Simulation summary

With r2SCAN+rVV10, we obtain for Al0.49Si0.28Hf0.23Ox glass (remark: a learned potential made the glass) an average BEC of Al of 2.85 e, an average BEC of Hf of 4.50 e, an average BEC of O of -1.92 e and an average BEC of Si of 3.32 e.
With r2SCAN+rVV10, we obtain for amorphous Hf oxynitride with 46% N (remark: a learned potential made the glass) an average BEC of Hf of 4.85 e, an average BEC of N of -3.31 e and an average BEC of O of -2.70 e.
Calculations on La0.27Te0.73Ox glass with r2SCAN+rVV10 (remark: a learned potential made the glass) yield an average BEC of La of 4.37 e, an average BEC of O of -2.14 e and an average BEC of Te of 3.85 e.
With r2SCAN+rVV10, we obtain for Zn0.53In0.34Al0.13Ox glass (remark: a learned potential made the glass) an average BEC of Al of 2.70 e, an average BEC of In of 3.18 e, an average BEC of O of -2.06 e and an average BEC of Zn of 2.09 e.
With r2SCAN+rVV10, we obtain for silicon-boron-carbon glass (8 at.% Si, 35 at.% B and 57 at.% C, ρ = 2.946 g/cm³) (remark: a learned potential made the glass; the glass is under strong stress) an average BEC of B of 1.17 e, an average BEC of C of -1.11 e and an average BEC of Si of 2.78 e.
Calculations on Zn0.36Ga0.33W0.17In0.14Ox glass with r2SCAN+rVV10 (remark: a learned potential made the glass) yield an average BEC of Ga of 2.95 e, an average BEC of In of 3.36 e, an average BEC of O of -1.98 e, an average BEC of W of 5.19 e and an average BEC of Zn of 2.20 e.
With r2SCAN+rVV10, we obtain for BaO-Bi2O3-SiO2 glass (42.3 mol% Bi2O3 and 10.6 mol% BaO, balance SiO2) (remark: a learned potential made the glass) an average BEC of Ba of 2.82 e, an average BEC of Bi of 3.82 e, an average BEC of O of -2.21 e and an average BEC of Si of 3.39 e.
Calculations on Si-Zr-O-N glass (cation ratio Si:Zr = 75:25, N/(N+O) = 0.56) with r2SCAN+rVV10 (remark: a learned potential made the glass) yield an average BEC of N of -2.51 e, an average BEC of O of -2.13 e, an average BEC of Si of 3.36 e and an average BEC of Zr of 4.50 e.
With r2SCAN+rVV10, we obtain for Pb0.5Ta0.5Ox glass (remark: a learned potential made the glass) an average BEC of O of -2.48 e, an average BEC of Pb of 3.16 e and an average BEC of Ta of 5.54 e.
Calculations on Hf0.71Al0.16Ta0.08Zr0.05Ox glass with r2SCAN+rVV10 (remark: a learned potential made the glass) yield an average BEC of Al of 3.05 e, an average BEC of Hf of 4.97 e, an average BEC of O of -2.41 e, an average BEC of Ta of 5.71 e and an average BEC of Zr of 5.07 e.
With r2SCAN+rVV10, we obtain for Ge–Te–Se glass (13 at.% Ge, 22 at.% Te and 65 at.% Se) (remark: a learned potential made the glass) an average BEC of Ge of 2.43 e, an average BEC of Se of -0.74 e and an average BEC of Te of 0.74 e.
With r2SCAN+rVV10, we obtain for Si0.51B0.49Ox glass (remark: a learned potential made the glass; the cells have voids) an average BEC of B of 2.23 e, an average BEC of O of -1.55 e and an average BEC of Si of 3.20 e.
Calculations on Al0.65Zr0.24Si0.11Ox glass with r2SCAN+rVV10 (remark: a learned potential made the glass) yield an average BEC of Al of 2.86 e, an average BEC of O of -2.00 e, an average BEC of Si of 3.28 e and an average BEC of Zr of 4.68 e.
Calculations on Si:H glass (49 at.% H, ρ = 1.760 g/cm³) with r2SCAN+rVV10 (remark: a learned potential made the glass) yield an average BEC of H of -0.51 e and an average BEC of Si of 0.49 e.
With r2SCAN+rVV10, we obtain for Hf-La-Si-O-N glass (cation ratio Hf:La:Si = 50:39:11, N/(N+O) = 0.26) (remark: a learned potential made the glass) an average BEC of Hf of 4.58 e, an average BEC of La of 4.18 e, an average BEC of N of -3.04 e, an average BEC of O of -2.57 e and an average BEC of Si of 3.23 e.
With r2SCAN+rVV10, we obtain for Hf-Al-O-N glass (cation ratio Hf:Al = 92:8, N/(N+O) = 0.27) (remark: a learned potential made the glass) an average BEC of Al of 3.06 e, an average BEC of Hf of 4.89 e, an average BEC of N of -3.16 e and an average BEC of O of -2.59 e.